Simulation summary

r²SCAN predicts that PaPu₄O₁₀ (space group I4/m) has a Fermi-level DOS including spin-orbit effects of 0.48 per eV per atom.